First-principles data

Calculations on Zr2N (P4/mmm) with DFT (r2SCAN) yield an average volume per atom of 16.0 Å3/atom.
Calculations on HfN6Re3 (P63/mcm) with DFT (PBEsol) yield a G of 136 GPa and an elastic modulus (E) of 344 GPa.
With DFT (r2SCAN), we obtain for Os4Ti5 (P-3m1) a G of 131 GPa and an elastic modulus (E) of 332 GPa.
With r2SCAN+U, we obtain for MnNi3O4 (I4/mmm) an overpotential for water oxidation to O₂ of 0.72 V, a reaction Gibbs energy ΔG of the OH-to-O step of 1.95 eV and an OH adsorption free energy of 0.85 eV.
With DFT (r2SCAN), we obtain for Ca2N2Sr(100) surface (C2/m) (remark: may be polar) a surface energy γ of 0.85 J/m2.
Calculations on Zr6O11 (Pmm2) with DFT (r2SCAN) yield a K0 of 173 GPa.
Calculations on C3Pb2TaZr3 (P3m1) with DFT (r2SCAN) yield an average volume per atom of 17.3 Å3/atom.
With derived from HSE06, and from the study of self-trapping (r2SCAN, with the carrier's self-interaction removed), with any spin-orbit correction, we obtain for Lu2Mo3O12 (Pbcn) a calculated bandgap with any SOC correction, minus the depth of the electron polaron level of 3.66 eV.
Calculations on the (100) facet of low-temperature covellite (CuS) with RPBE yield a hydrogen adsorption energy calculated with the RPBE functional of 0.22 eV.
Calculations on V12Re3Tc (Cmmm) with DFT (r2SCAN) yield a volumetric mass density of 9.78 g/cm^3, a formation energy ΔEcp relative to the most competing phases of 2 meV/atom, a cohesive energy of the solid of 5.62 eV/atom and a total density of states (TDOS) at EF of 0.86 per eV per atom.
Calculations on Pd27Sn25Ti26 (R3) with DFT (r2SCAN) (remark: the magnetic order is undecided) yield a magnetic moment per atom of 0.03 μ_B/atom.
With HSE06+D3, we obtain for C12GeSi11 (R3m) a calculated VBM–CBM gap of 3.23 eV.
Calculations on GeMoNb2S6 (P6322) with DFT (r2SCAN) yield a magnetic moment per atom of 0.00 μ_B/atom.
Calculations on AlMgSbTe (Pmn21) with HSEsol yield a magnetic moment per atom of 0.00 μ_B/atom.
Calculations on CsCl-type AlSc with r2SCAN, from the Fermi surface yield an average plasma frequency of 3.67 eV.
Calculations on C17Si15 (Pm) with DFT (r2SCAN) yield a magnetic moment per atom of 0.00 μ_B/atom.